In5AlAs4Sb2 (Pmm2, no. 25), +3.6% shear deformation between [010] and [100]
functional: MACE-MPA-0+D3(BJ) (machine-learned potential)
energy relative to the unstrained cell: 1.309 meV/atom
shear stress: 0.394 GPa

Mg4LaAl3 (P4/mmm, no. 123), -1% equibiaxial strain in (100)
functional: PET-MAD-S 1.6 (machine-learned potential)
energy relative to the unstrained cell: 1.209 meV/atom
mean in-plane stress, positive in tension: -0.859 GPa

RbKCu4Cl4I2 (Pm, no. 6), (100) in-plane biaxial strain of +4.5%, no out-of-plane cell relaxation
functional: PET-OMat-S (machine-learned potential)
energy relative to the unstrained cell: 8.917 meV/atom
mean in-plane stress, positive in tension: 0.983 GPa

Ti4WCu3 (P4/mmm, no. 123), (100) in-plane biaxial strain of -4.5%, no out-of-plane cell relaxation
functional: CHGNet 0.3.0 (machine-learned potential)
energy relative to the unstrained cell: 54.76 meV/atom
mean in-plane stress, positive in tension: -14.21 GPa

MgZn5O6 (C222, no. 21), -0.8% equibiaxial strain in (010)
functional: rigid-ion Morse (force field)
energy relative to the unstrained cell: 0.359 meV/atom
mean in-plane stress, positive in tension: -0.640 GPa

3R-indium(II) selenide, uniaxially strained by +1% along [1-100]
functional: PET-OMAD-S+D3(BJ) (machine-learned potential)
energy relative to the unstrained cell: 0.416 meV/atom
uniaxial stress, positive in tension: 0.507 GPa

ZrCoSi (Pnma, no. 62), +2.4% equibiaxial strain in (010)
functional: SevenNet-0 (machine-learned potential)
energy relative to the unstrained cell: 8.748 meV/atom
mean in-plane stress, positive in tension: 3.801 GPa

MgZnO2 (P3m1, no. 156), uniaxially strained by +3% along [11-20]
functional: rigid-ion Morse (force field)
energy relative to the unstrained cell: 2.704 meV/atom
uniaxial stress, positive in tension: 2.340 GPa

A15 V3Ir (Pm-3n, no. 223), +3% shear deformation between [110] and [001]
functional: DFT-PBEsol
energy relative to the unstrained cell: 4.119 meV/atom
shear stress: 3.312 GPa

Mg3BN3 (magnesium boronitride) (P4/mmm, no. 123), (100) in-plane biaxial strain of +1.5%, no out-of-plane cell relaxation
functional: SOGGA11
energy relative to the unstrained cell: 4.384 meV/atom
mean in-plane stress, positive in tension: 4.465 GPa

stannite copper cadmium tin sulphide, uniaxially strained by -0.5% along [100]
functional: DFT-PBEsol
energy relative to the unstrained cell: 0.079 meV/atom
uniaxial stress, positive in tension: -0.201 GPa

B4P3As (P3m1), +1.2% shear strain between [11-20] and [1-100]
functional: DFT-PBEsol
energy relative to the unstrained cell: 0.887 meV/atom
shear stress: 1.964 GPa